Simulation summary

compound  space group  functional  remark  ΔH_f [eV atom⁻¹]
Ge2NiPd3Si2  Pm, monoclinic  PBEsol  -  -0.51
Pd5Zr  F-43m, cubic  PBEsol  -  -0.43
HfO6Pb2Ti  P4mm, tetragonal  SevenNet-l3i5 (machine-learned potential)  -  -2.43
Hf2O13Pb4V2  Imm2, orthorhombic  PBE+U  -  -2.51
CrNi3  R-3m  PET-OMat-S (machine-learned potential)  -  0.05
AlAsB3N3  P3m1, trigonal  PET-MAD-S 1.6 (machine-learned potential)  -  -0.79
Al6CoCu  P-6m2, hexagonal  LDA  -  -0.18
RuCu3  Fm-3m  PET-OMat-S (machine-learned potential)  -  0.32
CHf2O6  C222  MACE-MPA-0 (machine-learned potential)  -  -2.58
HgZnTe2  P-4m2  PBEsol  -  -0.27
PdPtS2  P-3m1, trigonal  PBE  -  -0.10
CGeSn6  Pm, monoclinic  PW91  doubtful: it includes the strain energy of another functional's geometry  0.41